Calculated properties

compound & system & functional & remark & steady coverage at thermodynamic equilibrium under 10 Pa AlF at 400 °C [per nm²] \\
\hline
AlF-covered Ir(100) & supercell area of 1.19 nm² & harmonic free energies on RPBE//rev-vdW-DF2 & not checked against measurements; rough, and ignores reactions & 11.8 \\